First-principles data

Task: estimate the HSE06-D3(BJ)//r2SCAN+rVV10 result for the reaction O-SiPh(OMe)2* + H2O + H2O → O-SiPh(OH)(OMe)* + MeOH + H2O (co-reactant's ligand exchange; following O-H* + SiPh(OMe)3 → O-SiPh(OMe)2* + MeOH; the grafted Si is bonded to one O of the surface) on hydroxylated α-cristobalite SiO2(101) with 4.9 single silanols per nm² (slab model with a 1.63 nm² lateral cell) (remark: not checked against measurements).
Answer: adsorption energy of both molecules together, before reaction, negative if bound -1.32 eV, reaction energy with both reactants and products at infinite separation 0.03 eV, reaction energy for the lowest-energy site found, between separated reactants and separated products -0.04 eV, pre-desorption reaction energy, from separated reactants to adsorbed products -0.97 eV and overall ΔE for desorbing the two volatile by-products 0.99 eV